First-principles data

With r2SCAN on HSE06 geometries, we obtain for Cu on Zn's site next to Na on Zn's site in wurtzite ZnO (P63mc) (charge -1, spin 1/2, about Cs symmetry) a net spin on all the Cu atoms of 0.68 electrons, a net spin on all the Na atoms of 0.00 electrons, a net spin on all the O atoms of 0.30 electrons and a net spin on all the Zn atoms of 0.02 electrons.
With PBEsol on HSE06 geometries, we obtain for the copper–yttrium complex (Cu_i–Y_Hf) in m-hafnium(IV) oxide (q = -1, S = 1/2, approximately C1 symmetry) (remark: this charge is never the stable one) a net spin on all the Cu atoms of 0.26 electrons, a net spin on all the Hf atoms of 0.36 electrons, a net spin on all the O atoms of 0.38 electrons and a net spin on all the Y atoms of 0.00 electrons.
Calculations on gallium-site copper in gallium monophosphide (q = -1, S = 1/2, approximately C1 symmetry) with HSE06 yield a net spin on all the Cu atoms of 0.31 electrons, a net spin on all the Ga atoms of 0.09 electrons and a net spin on all the P atoms of 0.60 electrons.